{"formula": "transition state in the aqueous oxidation of the Ge-H bond of Ge(SiH3)3-H (a cluster model of SiGe) by H2O2 with HCl", "case": "3 further explicit waters, etchant at 1 mol/L, its parts already together, one-step oxidation; at this point: Ge-O forms, H-O forms, Ge-H breaks, O-O breaks and H transfer", "xc": "B3LYP-D4/C-PCM", "Ge–H distance to the leaving group [Å]": 1.620, "modulus of the imaginary frequency ωi [1/cm]": 777, "length of the forming Ge–O bond [Å]": 3.035, "attack angle relative to the bond to the leaving group [°]": 11}